Calculated properties

HISS + one-dimensional multiphonon theory with HSE06 coupling run on GaN, vacant Ga site complexed with a Sc-on-Ga substitution, net spin 2 μB at charge -1 and 1 μB at charge -2 (remark: from an extrapolated curve; other routes probably dominate; such values missed their lab check badly, and real capture can be far faster) finished: direct multiphonon capture cross-section at 300 K (hole capture at charge -2) = 6.6e-21 cm²
r2SCAN + one-dimensional multiphonon theory with HSE06 coupling run on monoclinic HfO2 (P21/c), interstitial Ru, net spin 1 μB at charge +3 and 2 μB at charge +2 (remark: a lower electronic state was found; the spin is unsure; the host also self-traps holes; the repulsion is overstated; depends on where the coupling is taken; such values missed their lab check badly, and real capture can be far faster) finished: direct multiphonon capture cross-section at 300 K (hole capture at charge +2) = 4.9e-20 cm²
r2SCAN + one-dimensional multiphonon theory with HSE06 coupling run on beta-Si3N4, vacant N site complexed with a Ge-on-Si substitution, on the N site with 3 Si neighbours at a mean 1.74 Å, net spin 1 μB at charge -2 and 0 μB at charge -3, in a metastable form at charge -2 (remark: it has rearranged away from the named sites; other routes probably dominate; the repulsion is overstated; such values missed their lab check badly, and real capture can be far faster) finished: direct multiphonon capture cross-section at 300 K (electron capture at charge -2) = 4.1e-23 cm²
r2SCAN + one-dimensional multiphonon theory with HSE06 coupling run on 4H-SiC, Os-on-Si substitution, on the quasi-cubic site of Si, net spin 1 μB at charge +1 and 0 μB at charge 0, in a metastable form at charge 0 (remark: other routes probably dominate; such values missed their lab check badly, and real capture can be far faster) finished: direct multiphonon capture cross-section at 300 K (electron capture at charge +1) = 1.1e-24 cm²
HSE06 + one-dimensional multiphonon theory run on ZnGaInO4 (No. 10), vacant O site complexed with a Ga antisite on the Zn site, with its cations ordered, on the O site with 3 In + 1 Zn neighbours at a mean 2.12 Å, net spin 1 μB at charge +2 and 0 μB at charge +1, in a metastable form at charge +1 (remark: one charge is never the lowest (negative U); the pair isn't bound at some charges; one vibration describes it poorly; near or past the s-wave limit, so it only shows fast capture; such values missed their lab check badly, and real capture can be far faster) finished: direct multiphonon capture cross-section at 300 K (electron capture at charge +2) = 2.3e-11 cm², direct multiphonon capture cross-section at 150 K (electron capture at charge +2) = 5.2e-11 cm², direct multiphonon capture cross-section at 450 K (electron capture at charge +2) = 1.3e-11 cm², direct multiphonon capture coefficient at 300 K (electron capture at charge +2) = 0.00053 cm³/s, activation energy of the capture cross-section near 300 K (electron capture at charge +2) = -0.03 eV
HSE06 + one-dimensional multiphonon theory run on diamond cubic Si (Fd-3m), interstitial Sc, net spin 1 μB at charge +2 and 2 μB at charge +1 (remark: the spin is unsure; from an extrapolated curve; other routes probably dominate; such values missed their lab check badly, and real capture can be far faster) finished: direct multiphonon capture cross-section at 300 K (electron capture at charge +2) = 8.5e-23 cm², direct multiphonon capture cross-section at 150 K (electron capture at charge +2) = 1.7e-24 cm², direct multiphonon capture cross-section at 450 K (electron capture at charge +2) = 2.4e-21 cm², direct multiphonon capture coefficient at 300 K (electron capture at charge +2) = 1.8e-15 cm³/s, activation energy of the capture cross-section near 300 K (electron capture at charge +2) = 0.19 eV